DFT results

Task: estimate the DFT (PBEsol) result for the band of the Si-H stretch of SiH bonded to Cl and two Si (one mode per cell) at the reacting site before the step Cl* + H* → HCl(g) (with one atom from each of two neighbouring top atoms that aren't dimerised (SiH-Cl and SiH-H); each site atom also has an outer H) on otherwise H-covered Si(001)-2×1 (2.4 nm² cell) (remark: not checked against measurements; rough, from few k-points).
Answer: infrared intensity (per cell, summed over both in-plane directions) 290 km/mol

Q: What does rev-vdW-DF2 give for the band of the O-H stretch of hydrogen-bonded OH bonded to Si (the highest in wavenumber of 3 such; one mode per cell) at the reacting site after the step O-H* + Si(nPr)(OMe)3 → O-Si(nPr)(OMe)2* + MeOH on OH-terminated α-cristobalite SiO2(101) with 4.9 single Si-OH groups per nm² (cell area 1.6 nm²) (remark: not checked against measurements; the product may have lower forms)?
A: The infrared intensity (per cell, field normal to the surface) is 10 km/mol.